{"formula": "amorphous SiO2 film surface carrying 4.1 fluorine atoms per nm²", "case": "ligand transfer F* + SiCl2(CH3)2 → Cl* + SiFCl(CH3)2, which hands Cl to a top Si atom (originally bonded to 3 O and 1 F), 1.45 nm² slab cell", "xc": "ωB97M-V//r2SCAN+rVV10 with a CCSD(T) cluster correction", "remark": "not checked against measurements; one patch of a glass that a learned potential made", "adsorption energy E_ads prior to reaction, with negative values for exothermic adsorption [eV]": -0.58, "reaction energy at infinite separation of both reactants and products [eV]": 0.12, "E(adsorbed products) − E(separated reactants) [eV]": -0.13, "desorption energy (E_des) of the gas-phase product [eV]": 0.26}
{"formula": "bare Mo(110)", "case": "surface Mo atom (bonded to H and 10 Mo, and to C of the adsorbate; level with the adsorbate-free surface's top heavy atom) beside the adsorbed product of the step Et* → CH2=CH2* + H* (earlier: Et is adsorbed alone), coverage 0.89 per nm²", "xc": "r2SCAN on r2SCAN+rVV10 geometries", "remark": "the product may have lower forms", "ground-state partial charge on Mo from Bader analysis [e]": 0.13, "QTAIM charge of Mo in the presence of the core hole, including the hole's charge [e]": -0.31}
{"formula": "monoclinic zirconium dioxide", "sg": "P21/c, #14", "case": "Rh atom occupying a Zr lattice site (Rh_Zr), spin magnetic moments of 2 and 1 μB in charge states +1 and 0, respectively", "xc": "HSE", "remark": "the host also self-traps holes; such barriers missed their lab check, and real ones can be far lower", "classical barrier for hole capture at charge state 0 (configuration-coordinate diagram) [eV]": 0.03, "nonradiative hole capture barrier in the Marcus approximation, charge state 0 before capture [eV]": 0.01}
{"formula": "orthorhombic Zr3Ga5", "sg": "Cmcm, #63", "case": "r²SCAN geometry, b < a < c setting", "xc": "GGA-PBEsol", "ballistic conductance per unit area across the (001) plane [×10¹⁵ S/m²]": 0.343, "ballistic conductance per unit area across the (100) plane [×10¹⁵ S/m²]": 0.309, "ballistic conductance per unit area across the (010) plane [×10¹⁵ S/m²]": 0.308, "ballistic conductance per unit area across the (110) plane [×10¹⁵ S/m²]": 0.309, "ballistic conductance per unit area across the (101) plane [×10¹⁵ S/m²]": 0.327, "ballistic conductance per unit area across the (011) plane [×10¹⁵ S/m²]": 0.328}
{"formula": "initial complex formed between AlH(CH3)2 and SiCl2 in the gas phase en route to the insertion product AlH(SiCl2CH3)(CH3)", "case": "singlet state", "xc": "r2SCAN-D4//ωB97X-D3(BJ)", "remark": "not checked against measurements", "H(298 K) − ΣH(free reactants, 298 K) [kJ mol⁻¹]": -137.7}
{"formula": "Pca2_1 HfO2 (001) slab in vacuum (6 cation layers)", "case": "polar axis c, with 1 × (3 O replaced by 2 N) on each face per 26 Å² cell, faces named by its polarization as cut", "xc": "LDA on r2SCAN+rVV10 geometries", "remark": "not checked against measurements; the film left that phase as it relaxed, and what it became depends on the search; rough, as the bare film leaves this phase", "oxygen-to-nitrogen exchange reaction energy of the bare film with NH3, evolving H2O, per 3 O replaced by 2 N (negative when favoured) [eV]": 5.475}
{"formula": "NH3/RuSi(110), CsCl-type, Ru/Si-terminated surface", "case": "slab cell with a surface area of 0.97 nm²", "xc": "optB88-vdW//rev-vdW-DF2", "remark": "not checked against measurements", "coverage-averaged adsorption energy at 8.2/nm², per adsorbate, negative when stable [eV]": -0.42}
{"formula": "h-BN", "sg": "P63/mmc", "case": "Rh on B's site", "xc": "r2SCAN+rVV10 with HSE06 band edges", "remark": "a charge may not be stable", "highest thermodynamically stable charge state [e]": 2, "lowest stable defect charge state [e]": -3}